Computed values

With HSE06 ΔSCF on r2SCAN+rVV10 geometries, we obtain for a C atom (in a molecule with no bond to the surface; bonded to H and 2 C; one of 5 alike) of intact adsorbed benzaldehyde on SiO$_{2}$ (amorphous, 4.1 surface OH per nm²) (coverage 0.69 per nm²) (remark: not checked against measurements; one small patch, and a learned potential made the glass; the surface is metastable, as it has a lower form; at best metastable, as a reacted form is lower) a core-level C 1s binding-energy shift (relative to C bonded to H and 2 C in gaseous benzaldehyde, a mean over 5 such atoms) of -0.50 eV.
Calculations on a C atom (in C9H16HfN2; bonded to 3 H and N; one of 3 alike) of the adsorbed product of the step O-Hf(C5H5)(NMe2)2* + O → O-Hf(C5H5)(NMe2)(NMeCH2)* + OH (earlier: HfCp(NMe2)3 binds at O-H and loses NMe2 as HNMe2) on hydroxylated monoclinic HfO$_{2}$($\bar{1}$11) surface (2.3 terminal OH/nm², 2.3 bridging OH/nm²) (coverage 0.76 per nm²) with PBEsol ΔSCF on r2SCAN+rVV10 geometries (remark: not checked against measurements; the product may have lower forms) yield a XPS C 1s chemical shift referenced to C bonded to 3 H and one N in gaseous tris(dimethylamido)cyclopentadienylhafnium of -0.51 eV.